DFT results

Rh₅GdLi₃B in P2/m, #10 / DFT-r2SCAN / magnetization M: 0.61 μB/atom
Mg2IrSn2 in Pn-3m / DFT-PBE / magnetization M: 0.00 μB/atom
W₆Ta₃As in P4/mmm, #123 / DFT-r2SCAN / magnetization M: 0.00 μB/atom
ReOCl3 in P2/m / DFT-r2SCAN / magnetization M: 0.00 μB/atom
FeCu₆O₈ in Fm3̄m, #225 / DFT-r2SCAN / magnetization M: 0.26 μB/atom
ordered AlOBr₀.₅Cl₀.₅ in Pmm2, #25 / r²SCAN+rVV10 / magnetization M: 0.00 μB/atom
ZnSi₂P₂ in I4₁/amd, #141 / DFT-r2SCAN / magnetization M: 0.00 μB/atom
Ca₂SiB₇ in Pmc2₁, #26 / DFT-r2SCAN / magnetization M: 0.00 μB/atom
ordered Ta₀.₅Nb₀.₅ON in P2₁, #4 / r²SCANh / magnetization M: 0.00 μB/atom
AlNa₃H₆ in Fm3̄m, #225 / DFT-r2SCAN / magnetization M: 0.00 μB/atom
Ni₅CoFeMn in Pmmm, #47 / DFT-r2SCAN / magnetization M: 1.43 μB/atom
Mg₂K₃SbO₆ in C2/m, #12 / DFT-r2SCAN / magnetization M: 0.00 μB/atom